DFT results

With RPBE//rev-vdW-DF2, we obtain for the surface reaction AlCl3* → AlCl2* + Cl* on aluminum-terminated Al3Ta(110) precovered with 8.6 CH3/nm² (slab area 1.4 × 10⁻¹⁴ cm² per cell) (remark: the layer has a lower arrangement that the search missed; no saddle was found on the path; it binds differently on the clean surface) an adsorbate-induced change in the proposed pathway's maximum energy with respect to the clean surface (gas reference) of 4.04 eV.